Simulation summary

hexagonal SrPd$_5$ in P6/mmm, at the lattice parameters of SrCu$_5$ by GGA-PBEsol => mean distance to the nearest neighbour 2.563 Å, mean distance from the Pd site to its first shell of neighbours 2.513 Å
rhombohedral GST-124 (GeSb$_2$Te$_4$) in R3m, sheared by +1.8% between the [1$\bar{1}$00] and [11$\bar{2}$0] axes by rev-vdW-DF2 => mean distance to the nearest neighbour 2.983 Å, shortest distance from Sb to its first shell of neighbours 3.002 Å, longest distance from Sb to its first shell of neighbours 3.214 Å
HfMoSe2Te2, 2D sheet by GGA-PBEsol => mean distance to the nearest neighbour 2.628 Å, height between the outermost atoms 3.548 Å, lattice constant a 3.560 Å, lattice constant b 6.117 Å, mean distance from the Mo site to its 6 nearest neighbours 2.661 Å
GeSi2O6 in C2, +3% biaxial strain in the (001) plane, other dimensions held by GGA-PBEsol => mean distance to the nearest neighbour 1.640 Å, shortest distance from O to its first shell of neighbours 1.624 Å, longest distance from O to its first shell of neighbours 1.743 Å
trigonal VSnSe$_4$ in P3m1, (0001) biaxial strain, ε$_∥$ = -3%, ε$_⊥$ = 0 by PBE+D3(BJ) => mean distance to the nearest neighbour 2.583 Å, shortest distance from Se to its first shell of neighbours 2.512 Å, longest distance from Se to its first shell of neighbours 2.655 Å
orthorhombic YSc$_4$InN$_6$ in Amm2, (001) biaxial strain, ε$_∥$ = +2.4%, ε$_⊥$ = 0 by r²SCAN => mean distance to the nearest neighbour 2.178 Å, shortest distance from In to its first shell of neighbours 2.250 Å, longest distance from In to its first shell of neighbours 2.364 Å
LaOBiSe2 in P4/nmm, on the lattice of LaOBiS2 by PBE+D3(BJ) => mean distance to the nearest neighbour 2.551 Å, mean distance from the Se site to its first shell of neighbours 2.802 Å
HfGeTi2O8 in P2, on the lattice of HfZrTi2O8 by GGA-PBEsol => mean distance to the nearest neighbour 1.968 Å, mean distance from the Ge site to its 6 nearest neighbours 1.962 Å